Crystal  Space group  Case  Method  Remark  γ_surf [J/m2]
(110)-oriented Ca4In2O surface  I41/amd  film thickness 8.6 Å  BEEF-vdW  doubtful: it includes the strain energy of another functional's geometry  0.77